First-principles data

α-cristobalite SiO2(101) with 4.9 single silanols per nm², etch step (*O)3SiH + H2O(g) → (*O)2SiH(OH) + *OH (H2O breaking the Si-O back bond), 1.63 nm² cell
functional: RPBE//r²SCAN+rVV10
remark: r2SCAN+rVV10 missed its lab check on barriers
forward activation barrier starting from the adsorbed reactant: 1.90 eV
ETS relative to the separated reactants: 1.54 eV
reverse activation barrier, Ea,rev: 0.51 eV

Si(100)(2×1)-H, one H atop each dimer atom, etch step (*Ge)2(*GeH)SiH + HCl(g) → (*Ge)2SiHCl + *GeH2 (HCl breaking the Si-Ge dimer bond; Ge in place of three of the site's Si neighbours), A = 1.18 nm² per surface cell
functional: ωB97M-V//r²SCAN+rVV10
remark: r2SCAN+rVV10 missed its lab check on barriers
forward activation barrier starting from the adsorbed reactant: 1.54 eV
ETS relative to the separated reactants: 1.39 eV
reverse activation barrier, Ea,rev: 2.28 eV
highest overall barrier between any state and a later state on the energy profile: 1.54 eV

Si0.5Ge0.5(100) with each Si–Ge dimer capped by OH at Si and H at Ge, alternating sides along the row, etch step (*Ge)(*GeH)(*Si)Si(OH) + HF(g) + HF(g) → (*Ge)(*GeH)SiF(OH) + *SiH + HF(g) (HF breaking the Si-Si back bond, with a second HF as the proton's relay), scission of the 2.36 Å bond at the Si center initially coordinated by one O (1.66 Å), one Si (2.36 Å) and two Ge (2.40, 2.47 Å), 1.22 nm² cell
functional: rev-vdW-DF2//r²SCAN+rVV10
remark: r2SCAN+rVV10 missed its lab check on barriers; one random arrangement of the alloy
E(TS) − E(adsorbed reactants): 1.43 eV
ETS (relative to separated reactants): 0.05 eV
reverse activation energy relative to the adsorbed products: 1.31 eV

amorphous HfO2 surface with an OH density of 6.7 nm⁻², reaction O-H* + Ru(EtCp)2 → O-Ru(EtCp)* + EtCpH (Ru(EtCp)2 = bis(ethylcyclopentadienyl)ruthenium) at a full inhibitor layer of acetylacetone (enol) (bound by Hacac + OH* → C5H7O2* + H2O; 3.3 per nm²), slab cell with a surface area of 1.19 nm²
functional: ωB97M-V//r²SCAN+rVV10
remark: not checked against measurements; a higher saddle may lie on the way; a surface atom is drawn up, over an unknown barrier; an unconfirmed saddle; crowded by its periodic images; one patch of a glass that a learned potential made
ETS − EIS, with the adsorbed state as initial state (IS): 5.05 eV